Calculated properties

LDA (VWN) gives RhRu in P4/mmm (remark: doubtful: it includes the strain energy of another functional's geometry) a ΔH_mix from the Fm-3m end members Ru and Rh of -8.598 meV/atom.
PBEsol gives a substitutional zinc impurity at the gallium site (site 3 of 3) in Al3Ga3N5As in Cm (doped with 16.7% zinc) (remark: doubtful) a mean density of states in a window of roughly ±0.4 eV centred on EF of 0.024 states/eV per atom.
PBEsol gives Zn3Si2GeN6 in C2/m a mean Si–neighbor distance (6 nearest neighbors) of 1.928 angstrom and a mean Ge–neighbor distance (6 nearest neighbors) of 2.010 angstrom.
PBE predicts that a neutral missing cobalt atom in Co2Sc in Fd-3m (24-site supercell) has an average nearest-neighbor outward relaxation at the defect site of -0.017 angstrom and a maximum atomic displacement in the host lattice of 0.027 angstrom.
PBE gives a film with its surfaces parallel to the (001) planes of CrP (around 9 Å in thickness) (remark: doubtful) a vacuum work function of 4.88 eV.
r2SCAN+D3(BJ)-ATM gives a neutral In interstitial in InGaAlSb3 in Imm2 (30-atom cell, from the pure elements) (remark: doubtful) a ΔEf of 2.06 eV.
PBE+U gives a neutral O interstitial in ZrTiN2 in R-3m (28-atom cell) a mean density of states in a window of roughly ±0.4 eV centred on EF of 0.338 states/eV per atom.
PET-OMat-S (machine-learned potential) predicts that Cu6Ni in C2/m (remark: without LO-TO splitting) has a highest Γ-point phonon frequency of 259 1/cm.
r2SCAN+rVV10 predicts that an atomically thin sheet of ordered HfSe0.25S0.75Te in P3m1 (1-layer slab) has a vacuum work function of 4.73 eV.
PBE gives the (100) surface of CaMnSi in P4/nmm (7.9 Å film) an average nearest-neighbour interatomic distance of 2.545 angstrom, a film thickness (nucleus to nucleus) of 6.320 angstrom and a minimum nearest-neighbour distance of 2.289 angstrom.
HSE06@PBE gives a (100)-oriented SnSi2Ge3 surface in I-4m2 (4.1 Å film with H-terminated surfaces) an E_vac − E_CBM of 2.88 eV.
rev-vdW-DF2 gives As substituting for Se (site 3 of 4) in Sn3PtSe8 in P-3m1 (12.5% As) a calculated gap between the highest occupied and lowest unoccupied levels of 0.000 eV.